At the GGA-PBEsol level, rhombohedral CdZnAsI (space group R3m) (-3% biaxial strain in the (0001) plane) shows a theoretical band gap of 0.00 eV.